We ran r2SCAN+U shifted to the HSE06 gap on Fe(SeO4)F in P-1, triclinic and found that its threshold energy for direct absorption of 1 per micrometer is 4.09 eV, its calculated onset energy in excess of the band gap Eg is 0.08 eV, its threshold energy for direct absorption of 10 per micrometer is 4.27 eV, its coefficient of direct absorption for 589 nm light is 0.00 per μm and its theoretical maximum power conversion efficiency of a 0.5 μm thick solar cell from direct absorption is 0.0 %.